According to RPBE//r2SCAN+rVV10, initially bare amorphous HfO2, after adsorbing 2.5 HBr per nm² (1.20 nm² cell) (remark: a rebuilt layer, which a real surface needn't reach; one patch of a glass that a learned potential made) has a shift of the vacuum level from the unmodified surface, relative to the potential deep in the slab of 0.11 eV.
At the rev-vdW-DF2//r2SCAN+rVV10 level, initially bare MgO(100) after substitution of 8.5 O per nm², each by 2 F (1.41 nm² supercell) (remark: a rebuilt layer, which a real surface needn't reach) shows a shift of the vacuum level from the unmodified surface, relative to the potential deep in the slab of 1.49 eV.
According to RPBE//r2SCAN+rVV10, F-covered AlN(10-10) at a coverage of 13.0 F atoms/nm², starting from the clean surface (0.93 nm² supercell) (remark: a rebuilt layer, which a real surface needn't reach; not fully relaxed) has a shift of the vacuum level from the unmodified surface, relative to the potential deep in the slab of 1.89 eV.
At the rev-vdW-DF2//r2SCAN+rVV10 level, initially bare C-type (bixbyite) In2O3(111) after 2-for-1 substitution of Br for O at 6.8 O sites per square nanometer (1.78 nm² supercell) (remark: a rebuilt layer, which a real surface needn't reach) shows a shift of the vacuum level from the unmodified surface, relative to the potential deep in the slab of 1.19 eV.
According to rev-vdW-DF2//r2SCAN+rVV10, α-Al2O3 (0001), hydroxylated to 15.3 bridging OH per nm², with 4.4 HCl adsorbed per nm² (1.37 nm² supercell) has a shift of the vacuum level from the unmodified surface, relative to the potential deep in the slab of 2.84 eV.
At the RPBE//r2SCAN+rVV10 level, initially clean Si(111)-(2×2) adatom–rest-atom surface after adsorption of 15.6 H atoms per nm² (1.53 nm² supercell) (remark: a rebuilt layer, which a real surface needn't reach; r2SCAN+rVV10 missed its lab check on level shifts) shows a shift of the vacuum level from the unmodified surface, relative to the potential deep in the slab of -0.13 eV.
According to rev-vdW-DF2//r2SCAN+rVV10, initially bare wurtzite ZnO(10-10), after adsorbing 0.7 HBr per nm² (1.34 nm² cell) has a shift of the vacuum level from the unmodified surface, relative to the potential deep in the slab of 0.07 eV.
According to HSE06//r2SCAN+rVV10, initially bare rutile TiO2(110), after replacing 7.8 O per nm² by 2 F each (1.15 nm² cell) (remark: a rebuilt layer, which a real surface needn't reach; sensitive to the slab's thickness) has a shift of the vacuum level from the unmodified surface, relative to the potential deep in the slab of 1.55 eV.
At the rev-vdW-DF2//r2SCAN+rVV10 level, initially clean InP(110) with 0.7 adsorbed HBr molecules per nm² (1.47 nm² supercell) (remark: r2SCAN+rVV10 missed its lab check on level shifts) shows a shift of the vacuum level from the unmodified surface, relative to the potential deep in the slab of 0.28 eV.
At the RPBE//r2SCAN+rVV10 level, a reorganized amorphous Si3N4 surface with NH2 and NH terminations after displacement of 0.9 NH2 nm⁻² by Br (1.16 nm² supercell) (remark: one patch of a glass that a learned potential made) shows a shift of the vacuum level from the unmodified surface, relative to the potential deep in the slab of 0.34 eV.
According to r2SCAN+rVV10, initially bare C-type (bixbyite) Y2O3(111) after 2-for-1 substitution of Cl for O at 1.5 O sites per square nanometer (1.94 nm² supercell) has a shift of the vacuum level from the unmodified surface, relative to the potential deep in the slab of 0.94 eV.
According to RPBE//r2SCAN+rVV10, hydroxylated rutile SnO2(110), with 4.7 terminal OH and 4.7 bridging OH per nm², after replacing 4.7 OH per nm² by F (1.29 nm² supercell) (remark: sensitive to the slab's thickness) has a shift of the vacuum level from the unmodified surface, relative to the potential deep in the slab of 1.11 eV.